DFT results

Within DFT (r2SCAN), RhSbO4 (space group Cmmm) is found to have an electronic DOS at the Fermi energy of 0.057 per eV per atom.

Within r²SCAN+rVV10, C18H16BrS8 (space group P-1) is found to have an electronic DOS at the Fermi energy of 0.11 per eV per atom.

SrWO2N (space group P1) was studied in DFT (r2SCAN), where its electronic DOS at the Fermi energy equals 0.15 per eV per atom.

Within DFT (r2SCAN), Hf3Ti4As4 (space group Immm) is found to have an electronic DOS at the Fermi energy of 0.49 per eV per atom.

Within DFT (r2SCAN), NiAu3 (space group P4/mmm) is found to have an electronic DOS at the Fermi energy of 0.20 per eV per atom.

Within DFT (r2SCAN), Ni3Co2Te8 (space group C2/m) is found to have an electronic DOS at the Fermi energy of 0.53 per eV per atom.

Within DFT (r2SCAN), ZrCrP (space group I4/mmm) is found to have an electronic DOS at the Fermi energy of 0.61 per eV per atom.

Within DFT (r2SCAN), Li2AgSn (space group Fm-3m) is found to have an electronic DOS at the Fermi energy of 0.28 per eV per atom.